Calculated properties

| Formula | Space group | System | Method | Lattice constant a [Å] | Lattice constant c [Å] | Density [g/cm³] | Mean distance to the nearest neighbour [Å] | Shortest distance from Se to its first shell of neighbours [Å] | Longest distance from Se to its first shell of neighbours [Å] |
|---|---|---|---|---|---|---|---|---|---|
| trigonal PtTiS2Se2 | P-3m1, trigonal | 6 GPa | r2SCAN+D3(BJ) | 3.492 | 10.28 | 7.111 | 2.440 | 2.518 | 2.518 |